First-principles data

We ran r2SCAN+rVV10 on an F atom (in F5W; bonded to W; F-W 1.83 Å; one of 3 alike) of the adsorbed product of the step WF6 → WF5* + F* on bare GaN(10-10) surface (coverage 1.01 per nm²) (remark: the product may have lower forms) and found that its Δz above the uppermost heavy atom of the adsorbate-free surface is 2.5 Å. We ran r2SCAN+rVV10 on an F atom (bonded to 2 Al of the surface; F-surface Al 1.75 to 1.78 Å) of reacted F2 (split into 2 × F (on Al)) on F/a-Al2O3 at 7.2 F atoms nm⁻² (coverage 0.90 per nm²) (remark: one small patch, and a learned potential made the glass; the surface is metastable, as it has a lower form; other products may be lower) and found that its Δz above the uppermost heavy atom of the adsorbate-free surface is -2.3 Å. When an O atom (bonded to C; O-C 1.17 Å; one of 3 alike) of intact adsorbed Mo(CO)6 on bare Pt(111) (coverage 0.94 per nm²) is calculated with r2SCAN+rVV10 (remark: at best metastable, as a reacted form is lower), the Δz above the uppermost heavy atom of the adsorbate-free surface is 2.7 Å. When an F atom (bonded to 2 Hf of the surface; F-surface Hf 2.11 to 2.14 Å) of the adsorbed product of the step WF5* → WF4* + F* (earlier: WF6 dissociates at its bond to F) on bare, unpassivated (-111) surface of the monoclinic polymorph of HfO2 (coverage 0.76 per nm²) is calculated with r2SCAN+rVV10 (remark: the product may have lower forms), the Δz above the uppermost heavy atom of the adsorbate-free surface is 0.0 Å. When a Cl atom (bonded to W; Cl-W 2.29 Å) of intact adsorbed WCl5 on Mo(110), with half a layer of O in threefold hollows (2×1) (coverage 0.89 per nm²) is calculated with r2SCAN+rVV10 (remark: partly dissociated, with a bond stretched by over 18%; at best metastable, as a reacted form is lower), the Δz above the uppermost heavy atom of the adsorbate-free surface is 2.7 Å. We ran r2SCAN+rVV10 on a Xe atom (no bond to the surface) of reacted XeF2 (split into Xe (with no bond to the surface), F (on Ge) and F (on Si)) on Si0.5Ge0.5(100) passivated with OH on the Si end and H on the Ge end of every dimer, switching sides from one dimer to the next in the row (coverage 0.82 per nm²) (remark: one random arrangement of the alloy; other products may be lower) and found that its Δz above the uppermost heavy atom of the adsorbate-free surface is 2.3 Å. When an F atom (bonded to S; F-S 1.57 Å; one of 2 alike) of intact adsorbed SF4 on Ir(111), with a quarter layer of O in fcc hollows (2×2) (coverage 0.98 per nm²) is calculated with r2SCAN+rVV10 (remark: at best metastable, as a reacted form is lower), the Δz above the uppermost heavy atom of the adsorbate-free surface is 2.2 Å. When a Hf atom (bonded to 3 N and C, and to 3 Co and Si of the surface) of intact adsorbed HfCp(NMe2)3 on bare CoSi2(111), ending in a Si-Co-Si trilayer (coverage 0.91 per nm²) is calculated with r2SCAN+rVV10 (remark: partly dissociated, with a bond stretched by over 18%), the Δz above the uppermost heavy atom of the adsorbate-free surface is 1.8 Å.